{"formula": "ZrGeO4", "sg": "I41/a", "case": "(001) surface", "xc": "r²SCAN", "IE (semilocal DFT) [eV]": 7.96, "semilocal EA [eV]": 3.39}
{"formula": "KHg(NO3)Cl2", "sg": "P6_3/mmc", "case": "(10-12) surface, atoms: as cut", "xc": "r²SCAN+rVV10", "IE (semilocal DFT) [eV]": 7.54, "semilocal EA [eV]": 3.69}
{"formula": "zircon-type holmium vanadate", "case": "(100) surface", "xc": "r²SCAN", "remark": "4f levels left out", "IE (semilocal DFT) [eV]": 8.01, "semilocal EA [eV]": 4.68}
{"formula": "half-Heusler YPdSb", "sg": "F-43m", "case": "(110) surface", "xc": "r²SCAN+rVV10", "IE (semilocal DFT) [eV]": 3.70, "semilocal EA [eV]": 3.42}
{"formula": "magnesium zirconium trioxide", "sg": "R-3", "case": "(11-20) surface", "xc": "r²SCAN+rVV10", "IE (semilocal DFT) [eV]": 7.67, "semilocal EA [eV]": 2.61}
{"formula": "PbSb2O6-type calcium metaantimonate", "case": "(0001) surface", "xc": "r²SCAN", "IE (semilocal DFT) [eV]": 5.89, "semilocal EA [eV]": 2.22}
{"formula": "BiOS", "sg": "Cmce", "case": "(110) surface", "xc": "r²SCAN+rVV10", "remark": "about 0.4 eV less on a face of like energy", "IE (semilocal DFT) [eV]": 4.14, "semilocal EA [eV]": 3.51}
{"formula": "CrVO4-type InPO4", "sg": "Cmcm", "case": "(001) surface", "xc": "r²SCAN+rVV10", "IE (semilocal DFT) [eV]": 6.13, "semilocal EA [eV]": 2.79}
{"formula": "pseudowollastonite-type strontium metasilicate", "case": "(10-1) surface, against: Si", "xc": "r²SCAN", "IE (semilocal DFT) [eV]": 7.20, "semilocal EA [eV]": 1.87}
{"formula": "ZrGe2O6", "sg": "P4_2/mnm", "case": "(110) surface", "xc": "r²SCAN+rVV10", "IE (semilocal DFT) [eV]": 7.87, "semilocal EA [eV]": 4.64}
{"formula": "Mg2HgTe3", "sg": "Cc", "case": "(010) surface, atoms: as cut", "xc": "r²SCAN+rVV10", "IE (semilocal DFT) [eV]": 5.27, "semilocal EA [eV]": 3.55}
{"formula": "CdAsP", "sg": "Pna21", "case": "(010) surface", "xc": "r²SCAN+rVV10", "remark": "from the mean of two faces 0.6 eV apart; about 1.1 eV less on a face of like energy", "IE (semilocal DFT) [eV]": 5.49, "semilocal EA [eV]": 3.98}